triclinic Zn3(HPO4)(SeO3)2·H2O in P-1, (011) surface plane, top layer ZnHSe, then O, from the bulk band edges; r2SCAN; ionisation energy: 6.86 eV
YGaO3 in C2/c, (110) surface, ending in O over Y, from the bulk band edges; r2SCAN; ionisation energy: 6.65 eV
rhombohedral Cs3Y2N9H18 in R-3c, (11-20) surface plane, top layer 2 H, then 2 H and 2 Cs, from the bulk band edges; HSE06; ionisation energy: 4.39 eV
BaCa2Te3 in P-3m1, (10-11) surface, ending in half a plane of Ba over Te, from the bulk band edges; HSE06; ionisation energy: 4.35 eV
rhombohedral K2SnN6H12 in R-3, (10-11) surface plane, top layer H, then NH2, from the bulk band edges; HSE06; ionisation energy: 5.23 eV
CoSO4 in Cmcm, (110) surface, ending in O over S and 2 O, from the bulk band edges; r²SCAN+U; ionisation energy: 9.77 eV
zavaritskite (bismuth oxyfluoride), (101) surface plane, top layer F, then O, from the bulk band edges; HSE06; ionisation energy: 7.52 eV
monoclinic potassium yttrium tungstate, (22-1) surface plane, top layer half a plane of O, then O, KWO, half a plane of O and YO, from the bulk band edges; r2SCAN; ionisation energy: 7.93 eV
monoclinic MoYN3 in C2/c, (001) surface plane, top layer N, then 2 N, from the bulk band edges; HSE06; ionisation energy: 7.29 eV
orthorhombic GaGd3O6 in Cmc21, (110) surface plane, top layer O, then Gd, O and Ga, from the bulk band edges; r2SCAN; ionisation energy: 5.42 eV
monoclinic MnZn2Te3 in Cc, (010) surface plane, top layer Zn2Te2, then ZnMnTe2, from the bulk band edges; HSE06; ionisation energy: 5.86 eV
rhombohedral MgSe (magnesium selenide) in R3m, (11-20) surface plane, top layer MgSe, then MgSe, from the bulk band edges; r²SCAN+rVV10; ionisation energy: 6.60 eV
BiTaO4 in Pnc2, (010) surface, ending in O over O and BiTa, from the bulk band edges; r2SCAN; ionisation energy: 6.88 eV
monoclinic AgPO3 (silver metaphosphate) in P21/c, (10-2) surface plane, top layer O, then O and AgO, from the bulk band edges; HSE06; ionisation energy: 7.81 eV
La11Mn3C18 in R-3, (11-20) surface, ending in half a plane of La over 3 C, from the bulk band edges; r2SCAN; ionisation energy: 2.41 eV
cubic Al3GaN4 in P-43m, (210) surface plane, top layer half a plane of Al, then half a plane of N, Al (out of GaAl) and 2 N, from the bulk band edges; r2SCAN; ionisation energy: 5.04 eV